Calculated properties

| formula | case | functional | remark | vibrational frequency in the harmonic approximation [cm-1] |
|---|---|---|---|---|
| clean Si(111)-2×2 with adatoms | band of the scissor of SiH2 bonded to C and Si (one mode per cell) at the reacting site after the step SiH3CH3(g) → SiH2CH3* + H* (at an adatom and the nearest rest atom (bare Si and bare Si)), cell area 1.5 nm² | DFT-PBEsol | the product may have lower forms | 881 |
| Q³ α-cristobalite SiO2(101) surface (4.9 SiOH nm⁻²) | band of the umbrella of SiH3 bonded to O (one mode per cell) at the reacting site after the step O-H* + SiH3(NiPr2) → O-SiH3* + HNiPr2, cell area 1.6 nm² | DFT-PBEsol | such values missed their lab check in r2SCAN+rVV10; the product may have lower forms | 950 |
| a-HfO2 with an areal F density of 6.7 atoms nm⁻² | band of the antisymmetric Hf-O stretch of O bonded to three Hf (mixed with the Hf-F stretch of F bonded to Hf; skeletal bend at Hf bonded to F and five O; one mode per cell), cell area 1.2 nm² | DFT-PBEsol | such values missed their lab check in r2SCAN+rVV10; one small patch, and a learned potential made the glass | 680 |
| (0001)-oriented β-Si3N4 with 6.0 NH2 and 6.0 NH surface species per nm² | band of the symmetric N-H stretch of hydrogen-bonded NH2 bonded to Si (one mode per cell) at the reacting site before the step N-MoF5* + NH3 → N-MoF4(NH2)* + HF (earlier: MoF6 binds at N-H and loses F as HF; one surface proton had also moved), cell area 1.5 nm² | rev-vdW-DF2 | such values missed their lab check in r2SCAN+rVV10 | 3382 |
| α-Al2O3(0001) (hydroxylated, bridging OH: 15.3 nm⁻²) | band of the O-H stretch of hydrogen-bonded OH bonded to two Al (one mode per cell) at the reacting site after the step O-HfCl3* + H2O → O-HfCl2(OH)* + HCl (earlier: HfCl4 binds at O-H and loses Cl as HCl), cell area 1.4 nm² | DFT-PBEsol | such values missed their lab check in r2SCAN+rVV10; the product may have lower forms | 3461 |